{"formula": "an isolated pair of neutral Kr and Rb atoms", "case": "lowest electronic state found, spin-unrestricted", "xc": "scalar-relativistic r2SCAN", "⟨S²⟩ at 0.7 Å": 0.75, "⟨S²⟩ at 0.8 Å": 0.75, "⟨S²⟩ at 0.9 Å": 0.75, "⟨S²⟩ at 1 Å": 3.75, "⟨S²⟩ at 1.1 Å": 3.75, "⟨S²⟩ at 1.2 Å": 3.75}